Calculated properties

compound  symmetry  functional  result
Na2HgO2  I4/mmm  r2SCAN+rVV10  m*_DOS,e 2.84 m_e; electron effective mass in the lightest direction 0.46 m_e; electron effective mass in the heaviest direction 13.56 m_e; CB to CB+1 separation ΔE at the CBM k-point 2.53 eV; m*_DOS,h 8.01 m_e; minimum eigenvalue of the hole effective-mass tensor 2.72 m_e
MgZnGe2Te4  P3m1  HSE06 hybrid DFT  calculated lowest direct bandgap 1.88 eV